Computed values

Within r2SCAN, CrIr3 [Pm-3m, No. 221] is found to have a theoretical band gap of 0.0 eV.
Within optB86b-vdW, PdO2 [P-3m1] is found to have a theoretical band gap of 0.9 eV.
Sr7PbO8 [Fm-3m, No. 225] was studied in HSE06, where its theoretical band gap equals 3.9 eV.
Zn2SiS4 [I-4, No. 82] was studied in r2SCAN, where its theoretical band gap equals 3.2 eV.
When GeS (Pnma) is measured, the band gap is 1.65 eV. GeS [P21/m, No. 11] was studied in DD-r2SCANH with spin-orbit coupling, where its theoretical band gap equals 1.1 eV.
Within r2SCAN, BaTb2O4 [Pnma, No. 62] (remark: 4f levels left out) is found to have a theoretical band gap of 3.8 eV.
NaBaHfSbO6 [P4/nmm, No. 129] was studied in HSE06, where its theoretical band gap equals 5.4 eV.
Within HSE06, tolovkite (IrSbS) is found to have a theoretical band gap of 2.2 eV.
Within r2SCAN, KLiMn2As2 [P4/nmm, No. 129] is found to have a theoretical band gap of 1.1 eV.
Within r2SCAN, GdSiBO5 [P21/c, No. 14] is found to have a theoretical band gap of 4.6 eV.
MoRe4C3 [P-6m2] was studied in r2SCAN, where its theoretical band gap equals 0.0 eV.
Cd4Ti5N4 [P-3m1, No. 164] was studied in r2SCAN, where its theoretical band gap equals 0.0 eV.
KNa7(C2O4)4 [P1, No. 1] was studied in HSE06, where its theoretical band gap equals 5.0 eV.
AcTaO4 [P21/c, No. 14] was studied in HSE06, where its theoretical band gap equals 5.2 eV.
Within HSE06, MgSnP2 [Pna21] is found to have a theoretical band gap of 2.2 eV.
Within HSE06, MgZnBe3Se3S2 [Cmc21] is found to have a theoretical band gap of 3.6 eV.
Na2ZrSn2O7 [P-1] was studied in HSE06, where its theoretical band gap equals 4.6 eV.
Within r2SCAN, BiSbSiO5 [P21, No. 4] is found to have a theoretical band gap of 4.0 eV.
Cs16W7O29 [Pm, No. 6] was studied in r2SCAN, where its theoretical band gap equals 2.3 eV.
LiNO3 [R-3c, No. 167] was studied in r2SCAN, where its theoretical band gap equals 3.7 eV.
Ba3Sr2Sc4NbO13 [P4/mmm] was studied in r2SCAN, where its theoretical band gap equals 0.0 eV.
Ag7BeZnIn23As16Se16 [P1] was studied in HSEsol, where its theoretical band gap equals 0.5 eV.
Within HSE06 with spin-orbit coupling, AgCu3I4 [Pmn21, No. 31] is found to have a theoretical band gap of 2.3 eV.
Cu3Mg2TaO6 [C2/m] was studied in HSE06, where its theoretical band gap equals 3.1 eV.